Computed values

triclinic Ga3ZnAsTe4 (P1) by r2SCAN => hole mass (harmonic mean over directions) 0.248 m_e
orthorhombic PdNbSi (Pnma), biaxial ε∥ = -2.4%, (010) plane by HSE06 => energy relative to the unstrained cell 13.44 meV/atom, mean in-plane stress, positive in tension -6.462 GPa